1. AgCuCdSiS4 (I-4), point defect Al_Si: DD-RSH-CAM acceptor ionization energy (0/1-) 1.09 eV, trap depth Ec − Et (0/1-) 1.62 eV